Computed values

Calculations on TlErS2 [R-3m] with r2SCAN+rVV10 yield a square root of the per-axis mean-square displacement (MSD) of Tl at 0 K of 0.045 Å, a square root of the per-axis mean-square displacement (MSD) of Er at 0 K of 0.034 Å and a square root of the per-axis mean-square displacement (MSD) of S at 0 K of 0.052 Å.